* wurtzite AlN (P63mc), Sc on Al's site next to Si on Al's site, charge 0, spin 1/2, about C1 symmetry, nucleus: Sc with 4 N at 2.05 to 2.13 Å, part of the defect and with the most spin: HSE06 (remark: transition-metal guests' couplings missed their lab check; the orbital term is left out, and may be large) scandium-45 isotropic hyperfine constant 70.2 MHz, axial ⁴⁵Sc HFC parameter b (A_∥ = A_iso + 2b) 35.7 MHz
* bare Nb(110) substrate, ordered monolayer of the thiol C6H6S (R-SH → RS* + ½ H2, R = phenyl), 4.34 molecules per nm², 2 per cell: rev-vdW-DF2 (remark: this kind of calculation missed its lab check; such tilts were far too large) average tail tilt angle from the surface normal 1.5 degrees
* wurtzite gallium nitride, Pt-for-Ga substitution, charge -1, 2 unpaired electrons, no free-carrier scattering, 1e20 defects/cm³: HSE06 (partly with r2SCAN force constants) + T-matrix and Boltzmann transport (remark: the same calculation in r2SCAN missed its lab check on dopants that give free carriers; the defect's scattering is probably a little low; leaves out scattering by the defect's spin or reorientation) average phonon-defect scattering rate at 1 THz 9.9 ns⁻¹, average phonon-defect scattering rate at 1.5 THz 470 ns⁻¹, average phonon-defect scattering rate at 2 THz 55 ns⁻¹, average phonon-defect scattering rate at 3 THz 63 ns⁻¹, average phonon-defect scattering rate at 4 THz 81 ns⁻¹, average phonon-defect scattering rate at 6 THz 69 ns⁻¹
* alpha-alumina, Si-for-Al substitution next to a Ga-for-Al substitution, charge 0, spin 1/2, about C3 symmetry, nucleus: Al with 6 O at 1.83 to 2.00 Å, 3.77 Å from the atom with the most spin, mean of 3 alike: DD-PBE0 on HSE06 geometries (remark: this charge is never the stable one; the sign means little, as η is near 1) ²⁷Al quadrupolar coupling constant -3.30 MHz
* SiH3Cl* → SiH3* + Cl* on CoSi(100) (Co/Si-terminated) with 3.2 nm⁻² of preadsorbed N,N'-dimethylacetamidinate, 1.56 nm² cell, Me-amd: N,N'-dimethylacetamidinate: rev-vdW-DF2 (remark: the layer has a lower arrangement that the search missed) d(Si–Cl) at the transition state for the bond being cleaved 2.91 Å, magnitude of the imaginary frequency at the transition state in the rigid-slab approximation 393 1/cm, net QTAIM charge on the adsorbate in the transition state -0.58 e, E_ZPE(TS) − E_ZPE(IS) -0.06 eV
* α-cristobalite SiO2(101) with 4.9 single silanols per nm², band of the Mo-H stretch of MoH bonded to three Cl and O (one mode per cell) at the reacting site after the step O-MoCl4* + SiH4 → O-MoHCl3* + SiH3Cl (earlier: MoCl5 binds at O-H and loses Cl as HCl), 1.6 nm² cell: r2SCAN+rVV10 (remark: noisy force constants; the product may have lower forms) k_∥ (Cartesian, interatomic, along the bond) 15.3 eV/Å²
* amorphous indium zinc oxide with an atomic In:Zn ratio of 2:1, Zn atom (bonded to 4 O; 3.67 Å from the defect) at an O vacancy holding one H (charge +1; as H on metal; the missing O was bonded to 1 In and 2 Zn; nearest metals Zn at 1.9 Å, In at 1.9 Å, Zn at 2.4 Å, In at 3.4 Å and In at 3.5 Å): HSE06 on r2SCAN geometries (remark: such values missed their lab check; a learned potential made the glass) ⁶⁷Zn quadrupolar coupling constant C_Q 17.9 MHz
* RuAl(110)/FE-Hf0.5Zr0.5O2(001) (Pca2_1)/RuAl(110) junction at zero bias (short circuit), 8 cation planes thick, ordered alloy, CsCl-type RuAl strained to fit the film, abrupt single-domain model, polarization counted from cubic fluorite, with 1/2 O removed for each outermost cation at its top interface, at the bottom electrode: PBEsol with a finer k-mesh on r2SCAN+rVV10 geometries (remark: the same calculation in r2SCAN+rVV10 missed its lab check; includes any change in the interface's bonding) ΔΦ_B for electrons (P away from electrode − P toward electrode) -0.13 eV
* the aqueous oxidation of the Si-Si bond of Si(SiH3)(OH)2-SiH3 (a cluster model of silicon) by H2O2, 2 further explicit waters, etchant at 1 mol/L, multistep oxidation: DLPNO-CCSD(T)/CBS//B3LYP-D4 plus ωB97M-V/SMD solvation (remark: this method missed its lab check; the change with temperature is unreliable) lg(k/s⁻¹) per bond from Eyring theory at 80 °C and c(etchant) = 1 mol/L -2.1
* ruthenium (Ru) (#194), substitutional-interstitial Cu-N pair (Cu on the Ru site), 96-site supercell, 3.32 Å apart, sharing 3 host neighbours, N beside 6 Ru: RPBE on rescaled r2SCAN geometries (remark: not checked against measurements) binding energy E_b (positive values indicate an attractive interaction) 0.180 eV
* Pd (Fm-3m), Sc on Pd's site at the 1/2⟨110⟩ edge dislocation, Burgers vector 1/2⟨110⟩, line along ⟨112⟩, glide plane (111), one defect per 9.5 Å of line: PBEsol (remark: the same calculation in r2SCAN missed its lab check in other metals) binding energy to the dislocation (positive = attractive) 0.21 eV
* single F atom adsorbed on a free-standing 2H-MoS2 monolayer at +2% biaxial strain: dielectric-dependent range-separated hybrid r2SCAN favoured charge state q for E_F in the middle of the gap 0.00 e, most positive thermodynamically stable charge 1 e, lowest stable charge state -1 e
* EtSH adsorbed on Pt(111), with a quarter layer of O in fcc hollows (2×2), coverage 0.94 per nm², intact: rev-vdW-DF2 (remark: not checked against measurements) ΔE_ads (negative means binding) -1.43 eV
* Al-N bond-breaking step in wet etching of AlN (modeled by the AlCl2(H2O)-NHAl(OH)2(H2O) cluster) by liquid water, 3 further explicit waters, in pure water, hydrolysis: ωB97M-V/C-PCM//B3LYP-D4 (remark: this method missed its lab check; the change with temperature is unreliable; the metal has fewer neighbors than in many solids, so may react far more easily than its film; the metal may hold too few waters; ωB97M-V's barriers on metals are below measured ones; forms with a further bridge, which can be much lower, were left out) log₁₀(k_TST/s⁻¹) per bond (pure H₂O, 80 °C) 2.9, log₁₀(k_TST/s⁻¹) per bond (pure H₂O, 160 °C) 4.8
* GeSe (amorphous), reaction Ge-Ge + H2O → Ge-OH + H-Ge of one molecule with one Ge-Ge bond, lowest found in a search over such bonds: rev-vdW-DF2 on r2SCAN+rVV10 geometries (remark: barely checked against measurements; a learned potential made the glass; probably about 0.2 eV too low, to judge by coupled cluster on molecules) TS energy (relative to the isolated molecule and bare glass) 0.34 eV
* decomposition Ti(CH3)2* → Ti(CH3)* + CH3* on Si/Ti-terminated C54-structured TiSi2(131) (axes a < b < c): harmonic transition-state theory on r2SCAN+rVV10//rev-vdW-DF2 (remark: the same calculation in rev-vdW-DF2 missed its lab check on barriers; the surface itself rearranges; no saddle was found on the path) log10(k_f/s⁻¹) at 200 °C 2.8, log10(k_f/s⁻¹) at 300 °C 4.8, log10(k_f/s⁻¹) at 400 °C 6.2, log10 k_b (s⁻¹ per site, unit coverages) at 300 °C 13.0
* cubic scandium oxide (#206), O monovacancy next to an Al-for-Sc substitution, in its lowest form at each charge: DD-r2SCAN (remark: not checked against measurements) lowest principal value of the force dipole tensor at defect charge q = +2, Fermi level at the top of the valence band (positive when it dilates the crystal) -11.3 eV, middle of the three eigenvalues of the elastic dipole P, charge state q = +2, Fermi level pinned at the VBM, P > 0 for expansion -6.9 eV, P_max(q = +2, E_F = E_VBM), largest eigenvalue of the elastic dipole tensor (positive = expansion) -0.7 eV
* Sb_2/CoSi2(111) (bare, Si-Co-Si-terminated), unreacted with the surface: r2SCAN+rVV10 (remark: this method missed its lab check) energy of the non-flat (heaped or upright) geometry referenced to the flat-lying geometry 2.91 eV
* B on Si's site near the interface of SiO2 on Si3N4, 0.8 Å into the amorphous SiO2 from interface 2, at a site bonded to 1 N + 3 O, Fermi level at the VBM of amorphous Si3N4, against α-rhombohedral B and Si: HSE06 (remark: one site in one model; not checked against measurements) formation energy for a defect charge of +1 3.74 eV, formation energy for a defect charge of 0 3.17 eV, formation energy for a defect charge of -1 3.54 eV
* amorphous indium zinc oxide with an atomic In:Zn ratio of 1:2, Zn atom (bonded to 4 O; 2.88 Å from the defect) at an O vacancy (charge +2; the missing O was bonded to 2 In and 2 Zn; nearest metals Zn at 1.7 Å, In at 2.2 Å, In at 2.3 Å, Zn at 2.9 Å and Zn at 3.2 Å): r2SCAN (remark: such values missed their lab check; a learned potential made the glass) ⁶⁷Zn quadrupolar coupling constant C_Q 25.2 MHz, EFG asymmetry parameter η 0.88
* amorphous InGaZnO4 with 6.9 OH per nm², band of the bend of OH bonded to two Zn (mixed with the bend of OH bonded to Ga; the higher in wavenumber of 2 such; one mode per cell) at the reacting site before the step O-H* + O-AlMe2* → (O)2AlMe* + CH4 (earlier: AlMe3 monomer binds at O-H and loses Me as CH4), 1.2 nm² cell: r2SCAN+rVV10 (remark: such values missed their lab check in r2SCAN+rVV10; one small patch, and a learned potential made the glass; noisy force constants) harm. freq. 868 1/cm, harmonic frequency with H replaced by D 655 1/cm
* w-ZnO:Cd with Cd at 25% of cation sites, (0001) film at +2% biaxial strain, one quasi-random Zn36Cd12O48 cell, uniform polarization reversal through the layered hexagonal structure: PBEsol (remark: not checked against measurements) switching barrier E_b 143.1 meV per formula unit, energy of the switched state relative to the initial state, with the dopant sites unchanged 0.6 meV per formula unit, half of the polarisation reversal 2P_s along the c-axis 70.8 μC cm⁻²
* amorphous gallium zinc oxide with an atomic Ga:Zn ratio of 5:1, Ga atom (bonded to 4 O; 1.86 Å from the defect) at an O vacancy (charge +2; the missing O was bonded to 3 Ga; nearest metals Ga at 1.9 Å, Ga at 2.8 Å, Ga at 2.9 Å, Ga at 3.1 Å and Ga at 3.6 Å): r2SCAN (remark: such values missed their lab check; a learned potential made the glass; includes a lasting rearrangement of the glass) C_Q (e²qQ/h) of ⁷¹Ga 22.3 MHz, EFG asymmetry parameter η 0.25
* ZnSe (space group F-43m) doped with Al to 1.4×10²¹ cm⁻³ (6.25% substitution of Zn), periodic array of neutral dopants, at the undoped r2SCAN lattice, no spin-orbit coupling: TASK on r2SCAN geometries (remark: not checked against measurements) Fermi level position above the conduction band edge of the undoped host in the rigid-band approximation (RBA) at the same electron count 1.207 eV, Fermi-level DOS of the undoped crystal in the rigid-band approximation (RBA) at the same electron density n 6.3e+21 per eV per cm³
* a-HfO2 with OH coverage of 6.7 nm⁻², Cl atom (bonded to Si; accepting an H bond from O; one of 2 alike) of intact adsorbed Si2Cl6, coverage 0.84 per nm²: HSE06 ΔSCF on r2SCAN+rVV10 geometries (remark: its lab check passed, but had no case like this; one small patch, and a learned potential made the glass; at best metastable, as a reacted form is lower) Cl 2p3/2 BE (vs. E_vac of the adsorbate-free surface, one-point calibration to experiment) 202.67 eV
* zinc-blende silicon carbide, Si monovacancy next to a P-for-Si substitution, 3C polytype, charge -1, Cs symmetry, local vibrational mode: the highest of 3, mainly a stretch of C-P: HSE06 at r2SCAN's lattice (remark: may lie within the host's longitudinal optical band) harm. freq. 1003 1/cm
* interstitial O in amorphous In-Zn oxide (In:Zn = 1:1), mean over sites: HISS (remark: a learned potential made the glass; not checked against measurements; it may sooner change its charge at most sites; a lower hop is often missed) lowest single-hop barrier (charge 0, the O-O bond passes to another pair of O) 1.89 eV
* reaction Ni(tmeda)Cl2* → NiCl2* + tmeda* on Al/Ni-terminated NiAl(110) precovered with 5.5 C2H5 per nm², 1.64 nm² cell, tmeda: tetramethylethylenediamine: RPBE//rev-vdW-DF2 (remark: the layer has a lower arrangement that the search missed; the search may have missed a lower arrangement of the layer; DFT didn't follow the whole path; may be bound too weakly, as this method favours another spin; the reactant is unbound in this method, so this means little) energy barrier for the surface reaction from the adsorbed initial state 0.54 eV
* rock-salt magnesium oxide, F-for-O substitution next to a B-for-Mg substitution, charge +2, Cs symmetry, local vibrational mode: the 2nd highest of 4: HSE06 at r2SCAN's lattice (remark: its lab check passed, but had no case like this) harm. freq. 1180 1/cm
* aqueous cleavage of the Hf-O bond of Hf(OH)3-OY(OH)2(H2O) (a cluster model of doped or mixed HfO2) by acid hydrolysis with H3O⁺, 3 further explicit waters, etchant at 1 mol/L, hydrolysis: ωB97M-V/C-PCM//B3LYP-D4 (remark: this method missed its lab check; includes the metal's uptake of water; the metal may hold too few waters; forms with a further bridge, which can be much lower, were left out) relative Gibbs energy of the pre-reactive complex (25 °C, separated reactants as zero) -199.6 kJ/mol
* aqueous oxidation of the Ge-Si bond of Ge(OH)2-Si on an edge of a ten-atom cage cut from silicon and capped with H, as on a (100) face, with Si elsewhere (a cluster model of SiGe) by H2O2, 3 further explicit waters, etchant at 1 mol/L, multistep oxidation: PBE0-D3(BJ)/SMD//B3LYP-D4 (remark: this method missed its lab check; the change with temperature is unreliable; ωB97M-V's barriers for Ge and SiGe are far above those from measured etch rates) lg(k/s⁻¹) per bond from Eyring theory at 80 °C and c(etchant) = 1 mol/L -0.5
* a-InGaZnO (In:Ga:Zn = 10:1:1), O atom (bonded to 4 In; 3.94 Å from the defect) at interstitial H (charge -1; as H on metal; nearest metals In at 1.8 Å, In at 2.6 Å, In at 2.9 Å, In at 3.0 Å and In at 3.1 Å): HSE06 on r2SCAN geometries (remark: such values missed their lab check; a learned potential made the glass; the structure isn't a minimum in HSE06; usually not the lowest form at this charge) electric quadrupole coupling constant C_Q of the O-17 nucleus 1.88 MHz